Computed values

Q: What does PBEsol ΔSCF on r²SCAN+rVV10 geometries give for a surface Hf atom (bonded to 5 O, and to S of the adsorbate; 1.7 Å below the adsorbate-free surface's top heavy atom) beside reacted H2S (split into SH (on Hf) and H (on O)) on bare amorphous HfO2 substrate (coverage 0.84 per nm²) (remark: its lab check passed, but had no case like this; one small patch, and a learned potential made the glass; other products may be lower; less sure for a transition metal in a compound)?
A: The ΔBE(Hf 4f7/2) vs. the substrate peak is 0.01 eV.

Task: estimate the HSE06 ΔSCF on r²SCAN+rVV10 geometries result for a Hf atom (bonded to 4 N, and to O of the surface) of intact adsorbed Hf(NEtMe)4 on amorphous Al2O3 with 7.2 OH groups/nm² (coverage 0.45 per nm²) (remark: not checked against measurements; one small patch, and a learned potential made the glass; the surface is metastable, as it has a lower form; at best metastable, as a reacted form is lower; less sure for a transition metal in a compound).
Answer: Hf 4f7/2 core-level shift (CLS) referenced to Hf coordinated by 4 N in the free Hf(NEtMe)4 molecule 0.78 eV

Task: estimate the r²SCAN ΔSCF on r²SCAN+rVV10 geometries result for a Hf atom (in Cl3H5HfN3Ti; bonded to 3 N, and to 3 N of the surface) of the adsorbed product of the step Hf-N-H* + TiCl4 → Hf-N-TiCl3* + HCl (earlier: HfCl4 binds at N-H and loses Cl as HCl, then NH3 replaces the grafted group's Cl with NH2, releasing HCl (three times)) on β-Si3N4(0001) (6.0 NH2/nm², 6.0 NH/nm²) (coverage 0.67 per nm²) (remark: not checked against measurements; the product may have lower forms; less sure for a transition metal in a compound).
Answer: Hf 4f7/2 binding energy shift relative to Hf bonded to 4 Cl in gas-phase HfCl4 -4.70 eV, initial-state contribution to the hafnium 4f7/2 chemical shift from hafnium with 4 bonded chlorine neighbours in HfCl4 vapour -3.46 eV and Hf 4f7/2 final-state shift (screening part only) vs. Hf bonded to 4 Cl in HfCl4(g) -1.24 eV

Q: What does RPBE ΔSCF on r²SCAN+rVV10 geometries give for a Hf atom (bonded to 4 N, and to 2 Si of the surface) of intact adsorbed Hf(NEtMe)4 on clean C54 TiSi2(001) surface (coverage 0.64 per nm²) (remark: not checked against measurements; the thin slab distorts; the surface is metastable, as it has a lower form; less sure for a transition metal in a compound)?
A: The core-level Hf 4f7/2 binding-energy shift (relative to Hf bonded to 4 N in gaseous Hf(NEtMe)4, after adding the adsorbate-free surface's work function) is -0.75 eV.